Computed values

compound, symmetry, system, method, remark, top optical phonon [cm⁻¹]
Ca2Cu4Te3Se, "Cm, #8", -, SevenNet-l3i5 (machine-learned potential), without LO-TO splitting, 187
Ca3SeC3, "P-6m2, #187", -, DFT (PBEsol), without LO-TO splitting, 1727
antiperovskite tetracobalt nitride, -, "+3% biaxial strain in the (111) plane, other dimensions held", SevenNet-0 (machine-learned potential), without LO-TO splitting, 376
Ni2S, "Cmcm, #63", on the lattice of Ni2Se, r2SCAN+rVV10, without LO-TO splitting, 363
MgBi4O8, "P-1, #2", +1% biaxial strain in the (001) plane, r2SCAN meta-GGA, without LO-TO splitting, 551
Zr2ReRh, "P4/mmm, #123", -, DFT (PBEsol), without LO-TO splitting, 272
ordered Ta0.75Nb0.25W, "P4/mmm, #123", -, HSE06 hybrid DFT, without LO-TO splitting, 248
Na2CaHfTe4, "P2/m, #10", at 2 GPa, PET-MAD-S 1.6 (machine-learned potential), without LO-TO splitting, 224
Nb10SnPb, "C2/m, #12", -, r2SCAN meta-GGA, without LO-TO splitting, 241
NaBiF4, I41/amd, on the lattice of AgBiF4, r2SCAN meta-GGA, without LO-TO splitting, 418
V2Ir3Mg, "P4/mmm, #123", -, SevenNet-l3i5 (machine-learned potential), without LO-TO splitting, 289
ZnAlSiN3, "P2_1, #4", -, HSE06 hybrid DFT, without LO-TO splitting, 917